| Crystal | Space group | Theory | ⟨dNN⟩ (Y site, 6-fold coordination) [Å] |
|---|---|---|---|
| Sc2InYN4 | Cm, #8 | r²SCAN | 2.364 |